compound; system; functional; remark; result
gas-phase reaction CH3CH2N(CH3)CH3 → HN(CH3)2 + C2H4; -; RPBE//PBE0-D3(BJ); the same calculation in ωB97M-V missed its lab check on main-group barriers; one-step enthalpy of activation, 298 K 247.8 kJ/mol
Ir(111), with a quarter layer of O in fcc hollows (2×2); "band of the bend of CH bonded to two C and Ru (mixed with the C-C stretch of CH bonded to two C and Ru; the 5th highest in wavenumber of 7 such; 7 modes per cell) at the reacting site after the step RuCp2 → C10H9Ru* + H* (RuCp2 dissociates at a C-H bond of a ring), 1.0 nm² cell"; r2SCAN+rVV10; "not checked against measurements; the product may have lower forms"; per-cell infrared absorption intensity for light polarized normal to the surface 4.3 km/mol